Computed values

| Formula | Symmetry | Case | Functional | Remark | Effective mass of electrons [mₑ] |
|---|---|---|---|---|---|
| SnPN3 | Amm2 | - | PBE | doubtful | 0.50 |
| Zr2HfGeO8 | P-4m2 | - | r²SCAN | - | 0.38 |
| ordered InSe0.5S0.5 | P-6m2 | +1% biaxial strain in the (0001) plane | rev-vdW-DF2 | doubtful: the gap is so narrow that the bands may be inverted | 0.06 |
| BaCaHf2O6 | P4/mmm | at 5 GPa | revPBE | - | 0.49 |